{"formula": "LaCuSn", "sg": "P6_3/mmc", "xc": "r2SCAN+SOC", "remark": "The undoped crystal's own electrons and holes change the coefficient by 10 μV/K or more up to 10²⁰ per cm³ at 300 K, up to 10²¹ at 600 K and up to 10²¹ at 900 K, and the second set's often at heavier doping and lower temperature too. Those values, of which some even have their sign reversed, hang on the overlap, and on giving electrons and holes the same relaxation time. r2SCAN can close a real gap. HSE06 gives these bands no gap", "Seebeck coefficient α at 300 K without doping [μV/K]": -12, "Seebeck coefficient α at 600 K without doping [μV/K]": -20, "Seebeck coefficient α at 900 K without doping [μV/K]": -23}
{"formula": "Na3AlAs2", "sg": "Ibam", "xc": "r2SCAN+SOC", "Seebeck coefficient α at 900 K without doping [μV/K]": -632}
{"formula": "thallium indium sulfide-III", "sg": "P6_3/mmc", "xc": "HSE06+SOC", "Seebeck coefficient α at 600 K without doping [μV/K]": -72, "Seebeck coefficient α at 900 K without doping [μV/K]": -67}
{"formula": "Y4Te3Se2S2", "sg": "C2/m", "xc": "r2SCAN+SOC", "intrinsic Seebeck coefficient along the direction of highest electrical conductivity at 900 K [μV/K]": -913, "intrinsic Seebeck coefficient along the second most conductive axis at 900 K [μV/K]": 470, "intrinsic S at T = 900 K along the principal axis with the smallest σ [μV/K]": 528}
{"formula": "Sc2TeSe2", "sg": "Immm", "xc": "HSE06+SOC", "Seebeck coefficient α at 600 K without doping [μV/K]": 264, "Seebeck coefficient α at 900 K without doping [μV/K]": 118}
{"formula": "TiFeCoGa", "sg": "F-43m", "xc": "r2SCAN+SOC", "remark": "The undoped crystal's own electrons and holes change the coefficient by 10 μV/K or more up to 10¹⁹ per cm³ at 300 K, up to 10²⁰ at 600 K and up to 10²⁰ at 900 K, and the second set's often at heavier doping and lower temperature too. Those values hang on the gap, and on giving electrons and holes the same relaxation time. HSE06 gives these bands a gap of 1.01 eV", "Seebeck coefficient α at 300 K without doping [μV/K]": 39, "Seebeck coefficient α at 600 K without doping [μV/K]": 29, "Seebeck coefficient α at 900 K without doping [μV/K]": 25}
{"formula": "Cu2HgGeSe3S", "sg": "Cm", "xc": "r2SCAN+SOC", "remark": "The undoped crystal's own electrons and holes change the coefficient by 10 μV/K or more up to 10¹⁹ per cm³ at 300 K, up to 10²⁰ at 600 K and up to 10²⁰ at 900 K, and the second set's often at heavier doping and lower temperature too. Those values, of which some even have their sign reversed, hang on the gap, and on giving electrons and holes the same relaxation time. r2SCAN usually makes a gap too narrow. HSE06 gives these bands a gap of 0.58 eV", "Seebeck coefficient α at 300 K without doping [μV/K]": -77, "Seebeck coefficient α at 600 K without doping [μV/K]": -62, "Seebeck coefficient α at 900 K without doping [μV/K]": -73}
{"formula": "Zn2Ge2AsP3", "sg": "C2", "xc": "r2SCAN+SOC", "intrinsic Seebeck coefficient along the direction of highest electrical conductivity at 900 K [μV/K]": -85, "intrinsic Seebeck coefficient along the second most conductive axis at 900 K [μV/K]": -48, "intrinsic S at T = 900 K along the principal axis with the smallest σ [μV/K]": -69}